- HfZrNb2Se6Te2 (space group Pm, monoclinic): r2SCAN+rVV10 formation enthalpy -1.09 eV/atom